AgC$_4$N$_3$ [Ima2]; r2SCAN+D4; E$_{form}$ 0.5 eV atom⁻¹
Tm$_8$Ru$_3$Pt$_{21}$ [Fm$\bar{3}$m]; r²SCAN; E$_{form}$ -1.0 eV atom⁻¹
Ba2RhHO2 [Immm]; r²SCAN; E$_{form}$ -1.7 eV atom⁻¹
Hf3Os2GaBi [I4/mmm]; r²SCAN; E$_{form}$ -0.5 eV atom⁻¹
CuMgInTe$_3$ [Cm]; r2SCAN+rVV10; E$_{form}$ -0.5 eV atom⁻¹
Sc2Hf4Ta2C7 [C2/m]; r²SCAN; E$_{form}$ -0.9 eV atom⁻¹
HePd$_7$Al$_{12}$ [P3m1], nonmagnetic calculation; r²SCAN; E$_{form}$ -0.6 eV atom⁻¹
rhombohedral SnTe; r2SCAN+rVV10; E$_{form}$ -0.3 eV atom⁻¹; vs measured: SnTe (Fm-3m): formation enthalpy = -60.7 kJ/mol (298 K)